HSE gives W_Ga in GaAs (charge 0, spin 1/2, about D2d symmetry, nucleus: As with 4 Ga at 2.45 to 2.46 Å, 4.71 Å from the atom with the most spin, mean of 8 alike) (remark: the ground state is unsure; the isotropic part lacks core polarization; in a test radical the isotropic part was over 25% off the all-electron value) an isotropic hyperfine coupling to arsenic-75 of 0.80 MHz and a b(⁷⁵As) (anisotropic hf term, A∥ = a + 2b) of 1.00 MHz.